crystal, space group, system, functional, remark, result
rhombohedral barium metatitanate, "R3m, no. 160", silver-for-barium substitution, r²SCAN with HSE06 band edges + a polaron self-interaction correction, a charge may not be stable; such peaks were too low in GaN; this method missed its lab check on levels, PL peak position for radiative electron capture by the 0 charge state 1.87 eV
"Al- and Mo-codoped o-Hf0.5Zr0.5O2 (Pca2₁), Al at 12.5% and Mo at 6.25% of the cation sublattice", -, "stress-free, Hf13Zr13Al4Mo2O64 SQS supercell, one configuration", DFT (LDA), "not checked against measurements; uncertain, as one strain is very soft", "Hill bulk modulus, B_H 161 GPa; arithmetic mean of the Voigt and Reuss shear moduli 83 GPa"
reaction of RuOClF3 with HCl to form RuOCl2F2 and HF in the gas phase, -, -, transition-state theory with Eckart tunneling on ωB97M-V//ωB97X-D3(BJ), this method missed its lab check on rates, "log10 k at 100 °C (high-pressure limit, k in cm³ molecule⁻¹ s⁻¹) -19.3; log10 k at 200 °C (high-pressure limit, k in cm³ molecule⁻¹ s⁻¹) -18.1; log10 k at 300 °C (high-pressure limit, k in cm³ molecule⁻¹ s⁻¹) -17.3; log10 k at 400 °C (high-pressure limit, k in cm³ molecule⁻¹ s⁻¹) -16.7"
Zn2SnO4 (P4122) doped to 3.1×10²¹ cm⁻³ with W on the Zn sublattice (12.5% of sites), -, "periodic dopant array (neutral), site among 6 O, lattice not relaxed for doping (undoped r2SCAN), site symmetry 2", DFT (r2SCAN), the same calculation in HSE06 missed its lab check, spin-orbit-induced relative change in m*_opt of the undoped host at equivalent rigid-band electron doping 0.0 %
"ZrCl4 adsorbed on zinc-blende ZnS(110), with one H2S for each top Zn, a third of them split into SH and H", -, "coverage 0.82 per nm², reacted: its Zr on 2 S, 1 of its Cl on 1 Zn, H2S came loose from the slab, and in the surface 1 S-Zn and 1 S-H bonds opened and 1 S-H bond formed", r²SCAN+rVV10, not checked against measurements; other products may be lower, reactive adsorption energy from the gas (negative if exothermic) -1.19 eV
tetragonal (P42/nmc) HfO2 with Al on 9.38% of the cation sites and P on 9.38% of the cation sites, -, "stress-free, one quasi-random Hf26Al3P3O64 cell", HSE06 on r²SCAN+rVV10 geometries, "the same calculation in r2SCAN+rVV10 missed its lab check; the tetragonal cell is distorted, and is tetragonal only on average", energy referenced to the monoclinic P2_1/c phase 29.9 meV per formula unit
"adsorbed Al monomer on compressively strained Ru(0001) (1.5%, biaxial)", -, -, RPBE, not checked against measurements, adatom migration barrier for hopping in the most favourable direction 0.145 eV
interstitial F near the interface of amorphous Al2O3 on amorphous InGaZn4O7, -, "0.3 Å into the amorphous Al2O3 from interface 1, bonded to 2 Al at charge +3, bonded to 1 Al + 1 Zn at charge -1", DFT (r2SCAN), one site in one model; shallow levels aren't counted; a charge that is stable in HSE06 wasn't tried in r2SCAN, energetically favored charge state with the Fermi level at the top of the valence band of amorphous InGaZn4O7 0.00 e; thermodynamically stable charge state for E_F at the a-InGaZn4O7 CBM -1 e
amorphous In-Ga-Zn-O (In:Ga:Zn = 1:3:6), -, "In atom (bonded to 5 O; 3.01 Å from the defect) at interstitial H (charge -1; as a hydroxyl; nearest metals Ga at 2.5 Å, Zn at 2.5 Å, In at 3.0 Å, In at 3.0 Å and Ga at 3.0 Å)", DFT (r2SCAN), "such values missed their lab check, which had only other elements; a learned potential made the glass; it may ionize in a larger cell; metals trap two of the electrons, and in HSE06 such forms are almost never as stable as charge +1", ¹¹⁵In C_Q -213 MHz; quadrupolar asymmetry parameter η_Q 0.57
gaseous In(C2H5)2F, -, -, ωB97X-D3(BJ), -, μ 3.63 D
amorphous In-Ga-Zn-O (In:Ga:Zn = 1:4:1), -, "O atom (bonded to 1 In, 1 Ga and 1 Zn; 3.66 Å from the defect) at an O vacancy (charge +2; the missing O was bonded to 1 Ga and 2 Zn; nearest metals Ga at 2.2 Å, Zn at 2.4 Å, Zn at 2.6 Å, Ga at 3.2 Å and Ga at 3.5 Å)", DFT (r2SCAN), such values missed their lab check; a learned potential made the glass; includes a lasting rearrangement of the glass, nuclear quadrupole coupling constant C_Q of ¹⁷O 5.25 MHz; quadrupolar asymmetry parameter η_Q 0.61
ZB gallium monoarsenide, -, "beryllium-for-gallium substitution paired with a gallium vacancy defect, μ_tot(q = 0) = 0 μB, μ_tot(q = -1) = 1 μB, q = -1 in a metastable atomic configuration", DD-r²SCAN, the same atoms are lower as another defect; the spin is unsure; may be a broken-symmetry spin state, (0/−1) level relative to the valence band maximum 0.35 eV; (0/−1) level's depth below the conduction band minimum 1.00 eV
wurtzite AlN, P63mc, "Pd on Al's site, charge 0, spin 3/2, about C3v symmetry, nucleus: N with 4 Al at 1.89 to 1.91 Å, 3.07 Å from the atom with the most spin", DD-PBE0 on HSE06 geometries, -, a_iso(¹⁴N) 1.32 MHz; ¹⁴N anisotropic hyperfine constant b (A∥ = a + 2b) 0.43 MHz; ¹⁴N nuclear quadrupole coupling constant 0.10 MHz; ∫(ρ↑ − ρ↓) dV over the atom's Voronoi cell 0.025 electrons
H (one atom) on suspended graphene with a 21.8° tilt boundary of pentagons and heptagons, -, -, transition-state theory on rev-vdW-DF2 on r²SCAN+rVV10 geometries, "not checked against measurements; bonds of the sheet break open; the atom probably desorbs more easily than it passes; rough, by a factor of ten or more; no tunnelling", log₁₀ of the rate in s⁻¹ of crossing the membrane's permeation barrier from the landing site (T = 25 °C) -37.1; log₁₀ of the rate in s⁻¹ of crossing the membrane's permeation barrier from the landing site (T = 400 °C) -9.0
α-cristobalite SiO2(101) with 4.9 single silanols per nm², -, "reaction O-InMe(dmp)* + NH3 → O-In(NH2)(dmp)* + CH4 (co-reactant's ligand exchange; following O-H* + InMe2(dmp) → O-InMe(dmp)* + CH4; the grafted In is bonded to one O of the surface; dmp = 3-dimethylaminopropyl), 1.63 nm² cell", HSE06-D3(BJ)//r²SCAN+rVV10, -, theoretical pre-reaction bandgap of the thin slab with surface states included 5.44 eV; ε_HOMO of the starting slab relative to the vacuum level -6.30 eV; vacuum-referenced LUMO level of the slab prior to the reaction -0.86 eV
clean Ir(111) surface, -, "band of the antisymmetric C-H stretch of CH3 bonded to Ir (2 modes per cell) at the reacting site before the step Me* + H* → CH4 (earlier: CH4 dissociates at a bond to H), 1.0 nm² surface cell", r²SCAN+rVV10, not checked against measurements, IR intensity per cell from the dynamic dipole normal to the surface 0.0 km/mol
the reaction Si2H6* → SiH3SiH2* + H* on Co/Si-terminated CoSi(100) precovered with 1.9 (Cp) per nm², -, 1.56 nm² cell, harmonic transition-state theory on optB88-vdW//rev-vdW-DF2, the same calculation in rev-vdW-DF2 missed its lab check on clean surfaces' barriers; it may split as it lands, decadic logarithm of the forward rate coefficient in s⁻¹ at 200 °C 11.2; decadic logarithm of the forward rate coefficient in s⁻¹ at 300 °C 11.5; decadic logarithm of the forward rate coefficient in s⁻¹ at 400 °C 11.8
In-Zn-O in the amorphous phase (In:Zn at. ratio 2:1), -, "In atom (neighbours O at 2.01, 2.06 and 2.08 Å; nearest metal In at 2.99 Å; 2.94 Å from the defect) with the most spin in its sphere at an O vacancy holding one H (charge 0; as H on metal; the missing O was bonded to 3 In; nearest metals In at 2.1 Å, In at 2.2 Å, In at 2.8 Å, In at 2.9 Å and In at 3.5 Å)", LAK on r²SCAN geometries, not checked against measurements; a learned potential made the glass; the structure isn't a minimum in HSE06; the isotropic part lacks core polarization; this form is never the stable one in HSE06, isotropic hyperfine parameter a for In-115 1859 MHz; ¹¹⁵In hyperfine interaction along the principal axis of weakest coupling 1774 MHz; middle eigenvalue of the In-115 hyperfine matrix (ordered by magnitude) 1777 MHz; strongest principal hyperfine coupling to the indium-115 nucleus 2025 MHz
B4 zinc monoxide, -, "sulfur-for-oxygen substitution paired with a sulfur-for-oxygen substitution, charge +1, spin 1/2, about Cs symmetry, nucleus: Zn with 3 O at 1.94 to 1.95 Å and 1 S at 2.29 Å, 2.29 Å from the atom with the most spin, mean of 2 alike", r²SCAN on HSE06 geometries, this charge is never the stable one, quadrupole coupling constant of ⁶⁷Zn 17.1 MHz; ∫(ρ↑ − ρ↓) dV over the atom's Voronoi cell 0.004 electrons
clean rutile TiO2(110), -, "ordered monolayer of the amine C4H11N (R-NH2 → RNH2*, R = butyl), 3.49 × 10¹⁴ molecules/cm², 2 per cell", rev-vdW-DF2, this kind of calculation missed its lab check; sensitive to the slab's thickness, "SAM thickness (uncoated surface's top atom to molecules' top atom, H atoms excluded) 3.6 Å"
"(Al, P) co-doped monoclinic Hf0.5Zr0.5O2 (P21/c) with 3.12% Al and 3.12% P on the cation sites", -, "stress-free, Hf15Zr15AlPO64 SQS supercell, one configuration", r²SCAN+rVV10, not checked against measurements, theoretical band gap (counting any defect levels) 4.28 eV
cubic columbium carbide (NbC), "Fm-3m, no. 225", "(111) cleavage, interlayer spacing 1.29 Å at the cut, C termination on one face and Nb on the other", DFT (r2SCAN), not checked against measurements; r2SCAN probably overstates the clean faces' magnetism; may depend on the slab's thickness, relaxed work of separation W_sep in the 1×1 surface cell (both surfaces combined) 8.43 J m-2
α-aluminum(III) oxide, "R-3c, no. 167", "tantalum-for-aluminum substitution, μ_tot(q = -3) = 1 μB, μ_tot(q = -4) = 0 μB, q = -4 in a metastable atomic configuration", HISS + one-dimensional multiphonon theory with HSE06 coupling, "one charge is never the lowest (negative U); the repulsion is overstated; depends on where the coupling is taken; such values missed their lab check badly, and real capture can be far faster", electron capture cross section by direct multiphonon emission at 300 K for the defect in charge state -3 1.4e-21 cm²
"freestanding HfO2 membrane with (111) faces and 3 cation layers, derived from the polar oIII polymorph (Pca2_1)", -, "c as the polar axis, 4 O removed from each side per 45 Å² cell, 2 F added for every O removed", one-shot HSE06 on r²SCAN+rVV10 orbitals and geometries, not checked against measurements; includes the effect of the field from its faces' net charge; it may have no barrier to the lower form; only metastable, "surface excess energy per unit area, averaged over the top and bottom surfaces and referenced to the crystal and free HF and H2O at 0 K -0.765 J m-2; relative energy ΔE with the bulk m-phase (P21/c) and isolated HF and H2O at 0 K as reference states -285.5 meV per cation; E_sub per substitution of 2 F for one O on the pristine slab, using HF and producing H2O (negative when energetically favoured) -1.440 eV"